Simulation summary

[MACE-MPA-0 (machine-learned potential)] 1T-platinum ditelluride, under biaxial strain of -1.5% in the (10-10) plane (remark: without LO-TO splitting): highest zone-center phonon frequency = 161 cm-1
[GFN1-xTB (tight binding)] tetragonal ordered InP0.6As0.4 [I-4m2, No. 119] (remark: without LO-TO splitting): highest zone-center phonon frequency = 349 cm-1
[PET-OMat-S (machine-learned potential)] tetragonal sodium bismuth sulfide [P4/mmm, No. 123] (remark: without LO-TO splitting): highest zone-center phonon frequency = 254 cm-1
[DFT (r2SCAN)] InGaAs2 [P3m1] (remark: without LO-TO splitting): highest zone-center phonon frequency = 247 cm-1
[PET-OMat-S (machine-learned potential)] cubic In1 Zn3 [Pm-3m, No. 221] (remark: without LO-TO splitting): highest zone-center phonon frequency = 132 cm-1
[DFT (r2SCAN)] orthorhombic Ba1 Hf2 O6 Sr1 [Imm2, No. 44], pressure: 20 GPa (remark: without LO-TO splitting): highest zone-center phonon frequency = 917 cm-1
[rigid-ion Morse (force field)] CuAlSn2O6 [R3] (remark: without LO-TO splitting): highest zone-center phonon frequency = 815 cm-1
[DFT (PBEsol)] hexagonal zirconium nitride [P63/mmc, No. 194], under biaxial strain of +1.6% in the (0001) plane (remark: without LO-TO splitting): highest zone-center phonon frequency = 636 cm-1
[DFT (PBEsol)] tetragonal Br1 Cl1 In1 Tl1 [P4mm, No. 99] (remark: without LO-TO splitting): highest zone-center phonon frequency = 137 cm-1
[PET-OMat-S (machine-learned potential)] rhombohedral Ir3 Ni1 Si8 [R-3m, No. 166] (remark: without LO-TO splitting): highest zone-center phonon frequency = 371 cm-1
[MACE-MPA-0 (machine-learned potential)] CaCl2-type calcium bromide, +2.4% biaxial strain parallel to (100), zero out-of-plane strain (remark: without LO-TO splitting): highest zone-center phonon frequency = 185 cm-1
[rev-vdW-DF2] hexagonal Mo1 Se4 Zr1 [P-6m2, No. 187], under biaxial strain of +2% in the (0001) plane (remark: without LO-TO splitting): highest zone-center phonon frequency = 293 cm-1
[PET-OMat-S (machine-learned potential)] HfTi7Si8 [Cm] (remark: without LO-TO splitting): highest zone-center phonon frequency = 456 cm-1
[SevenNet-l3i5 (machine-learned potential)] Bi3AlO6 [R3] (remark: without LO-TO splitting): highest zone-center phonon frequency = 578 cm-1
[SevenNet-l3i5 (machine-learned potential)] Ca6CoPdTi2O12 [R32] (remark: without LO-TO splitting): highest zone-center phonon frequency = 652 cm-1
[SevenNet-0 (machine-learned potential)] monoclinic O6 Pb1 Sr2 Zr1 [C2/m, No. 12] (remark: without LO-TO splitting): highest zone-center phonon frequency = 681 cm-1